DFT results

Ag2MgSiTe4 [No. 82]
functional: HSE06
theoretical min. direct gap: 1.78 eV

HfNTi4 [No. 15]
functional: r2SCAN
theoretical band gap: 0.00 eV

LaSe2 [No. 129]
functional: r2SCAN+rVV10
heat of formation: -2.01 eV/atom

Y6Fe3Ni [P-6m2], double counting: fixed, bands: pbesol, kelvin: 600
functional: PBEsol+DMFT at 600 K with a fixed double counting, paramagnetic
Eg (DMFT, paramagnetic): 0.0 eV
mass renormalisation factor within DMFT: 1.60
γ per formula unit (DMFT): 87.3 mJ/(mol K²)
DMFT long-time local moment along one axis in the paramagnetic state, maximum over sites: 1.30 μB
largest instantaneous local magnetic moment along one axis from DMFT: 2.10 μB

Al5Fe3LiPd [No. 160]
functional: PBEsol
G: 79 GPa
Young's modulus of elasticity: 201 GPa

B4CrMo [No. 156]
functional: r2SCAN
site magnetic moment (max.): 2.28 μB
magnetisation μ0M: 0.01 T
Fermi-level spin polarization magnitude: 19 %
energy by which FM order is favored over the best competing order: -23 meV per magnetic atom

H2InNb10Sn7V14 [No. 65]
functional: r2SCAN
net magnetic moment μ: 0.00 μB per atom

Co2Zn [P-3m1]
functional: r2SCAN+rVV10
energy by which FM order is favored over the best competing order: -10 meV per magnetic atom

O5WZn2 [No. 14]
functional: r2SCAN
ρ_calc: 6.88 g/cc
energy relative to competing phases: 98 meV per atom
cohesive energy (E_coh): 5.06 eV/atom

Fe2OF4 [P21/c]
functional: r2SCAN+U
net magnetic moment μ: 0.00 μB per atom

B4C3Ta2TiW2 [No. 187]
functional: r2SCAN
G: 264.8 GPa
Young's modulus of elasticity: 626 GPa

LaMoSr [No. 139]
functional: r2SCAN
net magnetic moment μ: 0.06 μB per atom

Sb2Sr4Te [No. 122], light: 638, lifetime: 1, gap: HSE06, bands: semilocal, shift: -0.15
functional: AMSET (on r2SCAN's bands)
remark: with an input set by hand
electron mobility μn in the solar cell: 8.4 cm²/Vs
hole mobility in the cell: 44.8 cm²/Vs

Bi2Mg10Te7 [No. 44], light: 520, lifetime: 1, gap: HSE06, bands: semilocal
functional: a photovoltaic cell's simulation (drift-diffusion, with HSE06's gap and AMSET on r2SCAN's bands)
power conversion efficiency under 520 nm laser illumination: 45.8 %
Voc under 520 nm laser irradiation: 1.36 V
Jsc/Pin (520 nm laser): 401 mA/W
FF (laser, λ = 520 nm): 84 %

(131)-oriented CaO4Sc2 surface [No. 63]
functional: r2SCAN
γ_surf: 1.28 J/m²

Co3In [No. 63]
functional: r2SCAN
site magnetic moment (max.): 1.97 μB
magnetisation μ0M: 0.00 T
Fermi-level spin polarization magnitude: 0.00 %
energy by which FM order is favored over the best competing order: -19 meV per magnetic atom